{"compound": "Si2N2O", "space_group": "Cmc21", "system": "O on N's site next to a vacancy of Si, in its lowest form at each charge", "method": "DFT-HSE06", "remark": "the supercell may bias an open shell's anisotropy; not checked against measurements", "Fermi level above EV at which the stable charge state changes between 0 and -1, for a hydrostatic volume change of -1.5% [eV]": 2.003, "Fermi level above EV at which the stable charge state changes between 0 and -1, for a hydrostatic volume change of +1.5% [eV]": 1.956, "thermodynamic transition level ε(0/-1) relative to the valence band maximum under -2% biaxial strain in the (001) plane [eV]": 2.148, "defect level E(0/-1) − Ev, uniaxially stressed along [100] to -1% strain [eV]": 2.056, "defect level E(0/-1) − Ev, uniaxially stressed along [100] to +1% strain [eV]": 1.893}
{"compound": "wurtzite GaN", "space_group": "P63mc", "system": "Al on Ga's site next to interstitial H, in its lowest form at each charge", "method": "DFT-HSE06", "remark": "not checked against measurements", "Fermi level above EV at which the stable charge state changes between +1 and -1, for a hydrostatic volume change of -1.5% [eV]": 2.741, "Fermi level above EV at which the stable charge state changes between +1 and -1, for a hydrostatic volume change of +1.5% [eV]": 2.801, "thermodynamic transition level ε(+1/-1) relative to the valence band maximum under -2% biaxial strain in the (001) plane [eV]": 2.642, "thermodynamic transition level ε(+1/-1) relative to the valence band maximum under +2% biaxial strain in the (001) plane [eV]": 2.741, "CTL (+1/-1) from the valence band edge at -1% strain, [100] uniaxial loading, most favourable orientation [eV]": 2.713, "CTL (+1/-1) from the valence band edge at +1% strain, [100] uniaxial loading, most favourable orientation [eV]": 2.751}